DFT results

arsenopyrite-type RuSbTe (P21/c) / DFT (r2SCAN) / density 8.642 g/cm³ / mean distance to the nearest neighbour 2.620 Å / lattice constant a 6.655 Å / lattice constant b 6.582 Å / lattice constant c 6.750 Å / β of the conventional cell 114.4 °; vs experiment: density 8.87 g/cm³ (arsenopyrite type, 298 K, X-ray density)
LaZrNi2Ge2 (P-3m1) / DFT (r2SCAN) / density 7.418 g/cm³ / mean distance to the nearest neighbour 2.610 Å / lattice constant a 4.188 Å / lattice constant c 7.260 Å / mean distance from the Zr site to its 12 nearest neighbours 2.798 Å
rhombohedral Rb2AuI (R-3m, rhombohedral) / hybrid DFT (HSE06) / density 4.212 g/cm³ / mean distance to the nearest neighbour 3.633 Å / lattice constant a 5.162 Å / lattice constant c 25.36 Å / mean distance from the I site to its 6 nearest neighbours 3.697 Å
Li4NI (R-3m) / hybrid DFT (HSE06) / density 3.032 g/cm³ / mean distance to the nearest neighbour 2.151 Å / lattice constant a 3.839 Å / lattice constant c 21.71 Å / mean distance from the I site to its 6 nearest neighbours 2.815 Å
hexagonal Ti6ZnSb2 (P-62m, hexagonal) / DFT (r2SCAN) / density 6.128 g/cm³ / mean distance to the nearest neighbour 2.679 Å / lattice constant a 7.165 Å / lattice constant c 3.633 Å / mean distance from the Zn site to its 6 nearest neighbours 2.506 Å
antifluorite Be2Si / DFT (r2SCAN) / density 2.078 g/cm³ / mean distance to the nearest neighbour 2.287 Å / lattice constant a 5.282 Å / mean distance from the Be site to its 4 nearest neighbours 2.287 Å
MnCoNiMg (F-43m) / DFT (r2SCAN) / density 6.479 g/cm³ / mean distance to the nearest neighbour 2.540 Å / lattice constant a 5.866 Å / mean distance from the Mg site to its 8 nearest neighbours 2.540 Å
tetragonal ZnTl2Se4 (P-42m, tetragonal) / DFT (r2SCAN) / density 6.561 g/cm³ / mean distance to the nearest neighbour 2.533 Å / lattice constant a 5.926 Å / lattice constant c 5.693 Å / mean distance from the Tl site to its 4 nearest neighbours 2.681 Å
tetragonal MoPdZn2 (P4/mmm, tetragonal) / DFT (r2SCAN) / density 9.687 g/cm³ / mean distance to the nearest neighbour 2.666 Å / lattice constant a 2.749 Å / lattice constant c 7.557 Å / mean distance from the Mo site to its 12 nearest neighbours 2.773 Å
orthorhombic CaNiS2 (Cmcm, orthorhombic) / DFT-PBEsol / density 3.539 g/cm³ / mean distance to the nearest neighbour 2.331 Å / lattice constant a 3.832 Å / lattice constant b 18.98 Å / lattice constant c 4.203 Å / mean distance from the S site to its first shell of neighbours 2.170 Å
cubic HfCu3 (Pm-3m, cubic) / DFT (r2SCAN) / density 10.59 g/cm³ / mean distance to the nearest neighbour 2.735 Å / lattice constant a 3.868 Å / mean distance from the Hf site to its 12 nearest neighbours 2.735 Å
orthorhombic SiGe7 (Pmm2, orthorhombic) / DFT (r2SCAN) / density 4.963 g/cm³ / mean distance to the nearest neighbour 2.429 Å / lattice constant a 3.990 Å / lattice constant b 7.978 Å / lattice constant c 5.640 Å / mean distance from the Si site to its 4 nearest neighbours 2.412 Å
tetragonal PtPdCu6 (P4/mmm, tetragonal) / DFT (r2SCAN) / density 11.39 g/cm³ / mean distance to the nearest neighbour 2.599 Å / lattice constant a 3.681 Å / lattice constant c 7.349 Å / mean distance from the Pd site to its 12 nearest neighbours 2.600 Å
rhombohedral sodium indate (R3m, rhombohedral) / DFT (r2SCAN) / density 5.553 g/cm³ / mean distance to the nearest neighbour 2.260 Å / lattice constant a 3.219 Å / lattice constant c 16.97 Å / mean distance from the Na site to its 6 nearest neighbours 2.478 Å
rhombohedral PbHg3SeTe3 (R3m, rhombohedral) / DFT (r2SCAN) / density 7.203 g/cm³ / mean distance to the nearest neighbour 2.825 Å / lattice constant a 4.581 Å / lattice constant c 48.37 Å / mean distance from the Pb site to its 4 nearest neighbours 3.157 Å
orthorhombic BaLaCuS3 (Cmcm, orthorhombic) / hybrid DFT (HSE06) / density 4.772 g/cm³ / mean distance to the nearest neighbour 2.593 Å / lattice constant a 4.152 Å / lattice constant b 13.54 Å / lattice constant c 10.80 Å / mean distance from the Cu site to its 4 nearest neighbours 2.414 Å
SnGeO2 (P21) / hybrid DFT (HSE06) / density 5.664 g/cm³ / mean distance to the nearest neighbour 1.975 Å / lattice constant a 5.107 Å / lattice constant b 5.014 Å / lattice constant c 5.119 Å / β of the conventional cell 92.47 °
Sr2PtGe (Amm2) / DFT (r2SCAN) / density 6.433 g/cm³ / mean distance to the nearest neighbour 2.814 Å / lattice constant a 4.544 Å / lattice constant b 4.785 Å / lattice constant c 10.52 Å / mean distance from the Pt site to its 2 nearest neighbours 2.486 Å
trigonal cadmium telluride (P3m1, trigonal) / DFT-PBEsol / density 5.832 g/cm³ / mean distance to the nearest neighbour 2.809 Å / lattice constant a 4.589 Å / lattice constant c 37.47 Å / mean distance from the Cd site to its 4 nearest neighbours 2.810 Å; vs experiment: CdTe (F-43m): density 5.85 g/cm³ (polycrystal, hot-pressed)
cubic ScCu4Cd (F-43m, cubic) / DFT (r2SCAN) / density 7.997 g/cm³ / mean distance to the nearest neighbour 2.611 Å / lattice constant a 6.992 Å / mean distance from the Cd site to its 16 nearest neighbours 2.931 Å
CsRbK2ZnP2 (R3m) / hybrid DFT (HSE06) / density 2.629 g/cm³ / mean distance to the nearest neighbour 2.945 Å / lattice constant a 5.772 Å / lattice constant c 27.84 Å / mean distance from the P site to its first shell of neighbours 2.213 Å
BaSrW2O8 (I-4) / DFT (r2SCAN) / density 6.306 g/cm³ / mean distance to the nearest neighbour 1.939 Å / lattice constant a 5.556 Å / lattice constant c 12.29 Å / mean distance from Ba to its 8 nearest neighbours 2.721 Å / mean distance from Sr to its 8 nearest neighbours 2.648 Å
orthorhombic Ti5Ru (Cmmm, orthorhombic) / DFT (r2SCAN) / density 5.798 g/cm³ / mean distance to the nearest neighbour 2.658 Å / lattice constant a 4.524 Å / lattice constant b 13.94 Å / lattice constant c 3.092 Å / mean distance from the Ti site to its first shell of neighbours 2.959 Å
CdGa4P4Te (R3m) / DFT (r2SCAN) / density 4.724 g/cm³ / mean distance to the nearest neighbour 2.414 Å / lattice constant a 3.946 Å / lattice constant c 50.27 Å / mean distance from the P site to its 4 nearest neighbours 2.398 Å
monoclinic MgCd2BeSe4 (Pm, monoclinic) / DFT (r2SCAN) / density 4.760 g/cm³ / mean distance to the nearest neighbour 2.433 Å / lattice constant a 6.787 Å / lattice constant b 4.099 Å / lattice constant c 7.197 Å / β of the conventional cell 90.01 °
trigonal TiTa2V3N6 (P3m1, trigonal) / DFT (r2SCAN) / density 9.407 g/cm³ / mean distance to the nearest neighbour 2.113 Å / lattice constant a 2.839 Å / lattice constant c 16.35 Å / mean distance from the V site to its 6 nearest neighbours 2.092 Å
cubic BaPt4Cd (F-43m, cubic), (001) plane strained biaxially by +1% / DFT (r2SCAN) / density 14.44 g/cm³ / mean distance to the nearest neighbour 2.881 Å / shortest distance from Ba to its first shell of neighbours 3.211 Å / longest distance from Ba to its first shell of neighbours 3.376 Å / strain normal to the (001) plane -1.145 %
trigonal B4P3Sb (P3m1, trigonal) / DFT (r2SCAN) / density 4.055 g/cm³ / mean distance to the nearest neighbour 1.997 Å / lattice constant a 3.322 Å / lattice constant c 11.05 Å / mean distance from the B site to its 4 nearest neighbours 2.050 Å
hexagonal Hf4CuGeC2 (P-6m2, hexagonal) / DFT (r2SCAN) / density 11.63 g/cm³ / mean distance to the nearest neighbour 2.408 Å / lattice constant a 3.278 Å / lattice constant c 13.41 Å / mean distance from the Cu site to its 12 nearest neighbours 3.030 Å
monoclinic molybdenum(VI) dichloride dioxide (Cc, monoclinic) / r2SCAN+rVV10 / density 3.169 g/cm³ / mean distance to the nearest neighbour 1.949 Å / lattice constant a 14.30 Å / lattice constant b 3.928 Å / lattice constant c 7.700 Å / β of the conventional cell 105.5 °; vs experiment: MoO2Cl2 (phase not stated): density 3.31 g/cm³ (290 K)
rhombohedral CdGe3I8 (R-3m, rhombohedral) / r2SCAN+rVV10 / density 5.204 g/cm³ / mean distance to the nearest neighbour 3.000 Å / lattice constant a 8.449 Å / lattice constant c 20.84 Å / mean distance from Ge to its 6 nearest neighbours 3.001 Å / mean distance from Cd to its 6 nearest neighbours 2.999 Å
tetragonal SrPbWMoO8 (I-4, tetragonal) / hybrid DFT (HSE06) / density 6.476 g/cm³ / mean distance to the nearest neighbour 1.911 Å / lattice constant a 5.459 Å / lattice constant c 12.09 Å / mean distance from the Pb site to its 8 nearest neighbours 2.641 Å